Computed values

α-cristobalite SiO2 (101) with silanol number αOH = 4.9 nm⁻² (single silanols), N atom (in C10H26HfN3; bonded to 2 C and Hf; one of 2 alike) of the adsorbed product of the step O-Hf(NEt2)3* → O-Hf(NHEt)(NEt2)2* + CH2=CH2 (earlier: Hf(NEt2)4 binds at O-H and loses NEt2 as HNEt2), coverage = 0.61/nm2 by PBEsol ΔSCF on r²SCAN+rVV10 geometries (remark: its lab check passed, but had no case like this; the product may have lower forms) => N 1s BE (vs. E_vac of the adsorbate-free surface, one-point calibration to experiment) 402.85 eV
hydroxylated α-Al2O3(0001), with 15.3 bridging OH per nm², N atom (in C4H13N2Si; bonded to 2 C and Si; accepting an H bond from O; one of 2 alike) of the adsorbed product of the step O-H* + SiH(NMe2)3 → O-SiH(NMe2)2* + HNMe2, coverage 0.73 per nm² by HSE06 ΔSCF on r²SCAN+rVV10 geometries (remark: its lab check passed, but had no case like this; the product may have lower forms) => N 1s BE (vs. E_vac of the adsorbate-free surface, one-point calibration to experiment) 403.11 eV
bare MgO(100), N atom (bonded to 2 C and Zr, and to Mg of the surface; one of 3 alike) of intact adsorbed Zr(NEtMe)4, coverage 0.71 per nm² by PBEsol ΔSCF on r²SCAN+rVV10 geometries (remark: its lab check passed, but had no case like this) => N 1s BE (vs. E_vac of the adsorbate-free surface, one-point calibration to experiment) 402.46 eV
bare TiN(100), surface N atom (bonded to 5 Ti, and to N of the adsorbate; level with the adsorbate-free surface's top heavy atom) beside reacted NF3 (split into N (on N and Ti) and 3 × F (on Ti)), coverage 0.86 per nm² by RPBE ΔSCF on r²SCAN+rVV10 geometries (remark: its lab check passed, but had no case like this; other products may be lower) => nitrogen 1s electron binding energy below the Fermi level after calibration against a single experimental peak 398.25 eV, EB(N 1s) − EB(substrate N 1s) 1.03 eV
Ru(0001), with a quarter layer of O in hcp hollows (2×2), N atom (bonded to N, and to Ru of the surface) of intact adsorbed N2O, coverage 0.99 per nm² by r²SCAN ΔSCF on r²SCAN+rVV10 geometries (remark: at best metastable, as a reacted form is lower) => nitrogen 1s electron binding energy below the Fermi level after calibration against a single experimental peak 400.53 eV
gaseous 1,3-diisopropyltriazene (Htriaz), N atom (bonded to H, N and C), free gas-phase molecule by r²SCAN ΔSCF on r²SCAN+rVV10 geometries => N 1s binding energy (referenced to the vacuum level, calibrated to one measured line) 405.40 eV, N 1s XPS peak shift in binding energy, referenced to N with 3 bonded H neighbours in NH3 vapour -0.12 eV, N 1s initial-state shift vs. N bound to 3 H in NH3(g) 1.58 eV, N 1s final-state shift (screening part only) vs. N bonded to 3 H in NH3(g) -1.70 eV
β-Si3N4(0001) surface with 6.0 NH2 and 6.0 NH groups per nm², surface N atom (bonded to 2 H and Si, and to In of the adsorbate; donating an H bond to N; level with the adsorbate-free surface's top heavy atom; one of 2 alike) beside the adsorbed product of the step N-InMe2* + NH3 → N-InMe(NH2)* + CH4 (earlier: InMe3 binds at N-H and loses Me as CH4), coverage = 0.67/nm2 by r²SCAN ΔSCF on r²SCAN+rVV10 geometries (remark: its lab check passed, but had no case like this; the product may have lower forms) => N 1s BE (vs. E_vac of the adsorbate-free surface, one-point calibration to experiment) 402.73 eV, EB(N 1s) − EB(substrate N 1s) 2.31 eV, initial-state part of BE(N 1s) − BE(substrate N 1s) 1.59 eV, final-state (screening) contribution to the N 1s binding energy shift from the substrate line 0.72 eV
H-capped Si(111) with H bonded 1:1 to the top-layer Si atoms, N atom (in F2N; bonded to 2 F, and to Si of the surface) of reacted NF3 (split into F2N (on Si) and F (on Si)), coverage = 0.87/nm2 by r²SCAN ΔSCF on r²SCAN+rVV10 geometries (remark: other products may be lower; less sure, as electrons probably drifted into a level that the hole pulls down) => N 1s BE (vs. E_vac of the adsorbate-free surface, one-point calibration to experiment) 406.50 eV
hydroxylated monoclinic HfO2(001) surface (7.6 bridging OH/nm²), N atom (in C8H25HfN4; bonded to H, 2 C and Hf; donating an H bond to O) of reacted Hf(NMe2)4 (turned into C8H25HfN4 (with H from the slab, on Hf and O)), coverage = 0.95/nm2 by r²SCAN ΔSCF on r²SCAN+rVV10 geometries (remark: its lab check passed, but had no case like this; other products may be lower) => N 1s BE (vs. E_vac of the adsorbate-free surface, one-point calibration to experiment) 404.69 eV
clean Al(111) surface, N atom (in C2H6N; bonded to 2 C, and to 2 Al of the surface) of the adsorbed product of the step SiMe3* → SiMe2* + Me* (earlier: SiMe3(NMe2) dissociates at its bond to NMe2), coverage = 0.91/nm2 by r²SCAN ΔSCF on r²SCAN+rVV10 geometries (remark: its lab check passed, but had no case like this; the product may have lower forms) => nitrogen 1s electron binding energy below the Fermi level after calibration against a single experimental peak 398.85 eV
bare AlN (10-10) substrate, N atom (bonded to 2 C and Si) of intact adsorbed SiH(NMe2)3, coverage = 1.08/nm2 by r²SCAN ΔSCF on r²SCAN+rVV10 geometries (remark: its lab check passed, but had no case like this; at best metastable, as a reacted form is lower) => N 1s BE (vs. E_vac of the adsorbate-free surface, one-point calibration to experiment) 405.14 eV, EB(N 1s) − EB(substrate N 1s) 4.03 eV, initial-state part of BE(N 1s) − BE(substrate N 1s) 3.02 eV, final-state (screening) contribution to the N 1s binding energy shift from the substrate line 1.01 eV
amorphous InGaZnO4 bearing 6.9 OH groups per square nanometer, N atom (bonded to 2 C and Si; accepting an H bond from O) of intact adsorbed SiMe2(NMe2)2, coverage = 0.86/nm2 by PBEsol ΔSCF on r²SCAN+rVV10 geometries (remark: its lab check passed, but had no case like this; one small patch, and a learned potential made the glass; the surface is metastable, as it has a lower form; a bond of the surface opens) => N 1s BE (vs. E_vac of the adsorbate-free surface, one-point calibration to experiment) 403.87 eV
Mo(110)-(2×1)-O (θ = 1/2, 3-fold hollow sites), N atom (in H6NSi3; bonded to 3 Si) of reacted trisilylamine (split into H6NSi3 (on Mo and O) and 3 × H (on Mo)), coverage = 0.89/nm2 by PBEsol ΔSCF on r²SCAN+rVV10 geometries (remark: its lab check passed, but had no case like this; other products may be lower) => nitrogen 1s electron binding energy below the Fermi level after calibration against a single experimental peak 397.78 eV
clean Rh(111) surface, N atom (in C4H12N2Si; bonded to 2 C and Si) of reacted SiH2(NMe2)2 (split into C4H12N2Si (on Rh) and 2 × H (on Rh)), coverage = 1.01/nm2 by PBEsol ΔSCF on r²SCAN+rVV10 geometries (remark: its lab check passed, but had no case like this; other products may be lower) => nitrogen 1s electron binding energy below the Fermi level after calibration against a single experimental peak 398.47 eV
bare RuAl (110) substrate, N atom (in C6H18N3Si; bonded to 2 C and Si, and to Ru of the surface) of reacted SiH(NMe2)3 (split into C6H18N3Si (on Ru) and H (on Ru)), coverage = 1.00/nm2 by r²SCAN ΔSCF on r²SCAN+rVV10 geometries (remark: its lab check passed, but had no case like this; other products may be lower) => nitrogen 1s electron binding energy below the Fermi level after calibration against a single experimental peak 398.74 eV
a-Al2O3 on a-InGaZn4O7, added N atom (bonded to 3 Al at 1.85 to 1.91 Å and 1 Zn at 2.04 Å; 2.4 Å into the amorphous Al2O3 from the interface) at an O vacancy with 2 N in place of 2 O beside it (charge 0; 1.3 Å into the amorphous Al2O3 from the interface) in a stack by PBEsol ΔSCF on HSE06 geometries (remark: atoms' shifts narrowly missed their lab check; one small model of the interface; includes a wider rearrangement of the stack; atoms move off their sites) => N 1s binding energy relative to the valence band maximum of amorphous InGaZn4O7, calibrated to one measured peak 394.30 eV